Computed values

Crystal	Space group	Case	Method	Remark	Result
anatase TiO2 with 1 Al for Ti and 1 Sb for Ti in 8 formula units	-	lowest arrangement found, stress-free, space group P-42m	r²SCAN+rVV10	not checked against measurements	maximum atomic displacement of O relative to its ideal position 0.06 Å
cubic tungsten mononitride	Pm-3m, #221	copper interstitial migration	r²SCAN	not checked against measurements; a lower path may be missing	migration barrier in all three dimensions 4.14 eV; dissolution energy of Cu at the rate-limiting saddle point (reference: bulk copper) 6.60 eV
clean TiN (100) facet	-	reaction Ru(PhEt)(Et-chd) → Ru(PhEt)* + Et-chd* (Ru(PhEt)(Et-chd) = (1-ethyl-1,4-cyclohexadiene)(ethylbenzene)ruthenium) at a full inhibitor layer of trimethoxy(propyl)silane (bound by Si(nPr)(OMe)3 → SiC5H13O2* + CH3O*; 1.7 per nm²), 1.78 nm² cell	r²SCAN+rVV10	not checked against measurements; from a constrained structure, not a true saddle; its electronic state is in doubt	transition-state energy relative to the separated reactants 3.58 eV; activation barrier from the adsorbed state 4.28 eV; ΔETS, inhibited minus uninhibited surface, each at its best site 3.48 eV
perovskite-phase SrTiO3	-	(111) film clamped to the lattice of SrMoO3, space group Cc, pseudocubic axes a ≤ b ≤ c, single domain at 0 K and fixed strain	r²SCAN+rVV10 with PBEsol's Born charges and ε∞	this method missed its lab check; functionals disagree over twofold along one direction; functionals give different space groups; the cell is polar, so this may be a frozen ferroelectric's response; omits the quantum motion that keeps real SrTiO3 non-polar	lowest principal value of the static dielectric constant κ 80.5; intermediate principal static relative permittivity 121; largest eigenvalue of the static dielectric tensor 299
amorphous Si3N4 with 4.3 × 10¹⁴ F/cm² and 4.3 × 10¹⁴ NH/cm²	-	etch step F2(g) → F (on a further H) + F (on a further N), with the surface's N-H parted, which frees HF (the first reaction of F2 near the Si-N back bond of (*N)SiF3; once the site has reacted with 2 HF), at a site with one Si that starts bonded to F at 1.57, F at 1.58, F at 1.58 and N at 1.67 Å, 1.16 nm² cell	r²SCAN+rVV10	not checked against measurements; one patch of a glass that a learned potential made; one site of one small amorphous model; the surface is metastable, as it has a lower form	reactant adsorption energy (negative if bound) -0.15 eV
unsupported 10-cation-layer slab model of the rutile (P42/mnm) TiO2 (100) surface	-	bare	r²SCAN+rVV10	not checked against measurements	average bond length of 2-fold coordinated O at the surface with the higher vacuum level 1.84 Å; mean net atomic charge from Bader analysis for oxygen bonded to 2 cations at the surface with the higher vacuum energy level -1.06 e; average bond length of 3-fold coordinated O at the surface with the higher vacuum level 1.99 Å; mean net atomic charge from Bader analysis for oxygen bonded to 3 cations at the surface with the higher vacuum energy level -1.20 e
O-site vacancy in 2:1 In:Zn amorphous oxide (cation atomic ratio)	-	168-atom sample no. 4	HSE	a learned potential made the glass; not checked against measurements; the RPA puts such levels lower in energy	(+2/0) charge transition level below the conduction band minimum, between the most stable site of each charge state -0.67 eV
otherwise H-terminated Ge(001)-2×1	-	band of the antisymmetric Si-H stretch of SiH3 bonded to Ge (4 modes per cell) at the reacting site after the step Si2H6(g) → SiH3* + SiH3* (at the two atoms of one dimer (bare Ge and bare Ge)), 2.6 nm² cell	rev-vdW-DF2	the product may have lower forms	harmonic band position averaged over modes with intensities as weights 2145 cm-1
tetragonal iridium oxide	P4_2/mnm, #136	iridium vacancy hopping, self-diffusion	PBEsol on r²SCAN geometries	not checked against measurements; a lower path may be missing; activation energies built on it missed their lab check	migration barrier in all three dimensions 4.66 eV
clean (001) surface of C54-TiSi2	-	reaction Ru(dmbd)(CO)3 → Ru(dmbd)(CO)2* + CO* (Ru(dmbd)(CO)3 = tricarbonyl(2,3-dimethylbutadiene)ruthenium), 1.57 nm² cell	optB88-vdW//r²SCAN+rVV10	not checked against measurements; other bonds change too; the slab has a lower form	ΔE_rxn (separated reactants → adsorbed products) -2.94 eV
silanol-terminated SiO2(101) in the α-cristobalite structure, αOH = 4.9 OH/nm² (single silanols only)	-	reaction O-H* + PO(OMe)3 → O-PO(OMe)2* + MeOH (first ligand exchange), 1.63 nm² cell	HSE06-D3(BJ)//r²SCAN+rVV10	not checked against measurements	adsorption energy before reaction (negative if bound) -1.23 eV; E(separated products) − E(separated reactants) -0.76 eV; energy of the separated products relative to the separated reactants, at the best site found -0.85 eV; energy of reaction from isolated reactants to adsorbed products, before any product desorbs -1.15 eV; energy required to desorb the gaseous product 0.39 eV
an O vacancy near the interface of amorphous SiO2 on amorphous InGaZnO4 (model 2)	-	0.5 Å into the amorphous InGaZnO4 from interface 1, at a site bonded to 1 In + 1 Si + 1 Zn, Fermi level at the VBM of amorphous InGaZnO4, against O2 molecules	HSE	one site in one model; includes a wider rearrangement of the stack; not converged with the cell's size; a lower structure may be missing; not checked against measurements	E_form(q = +2) -0.83 eV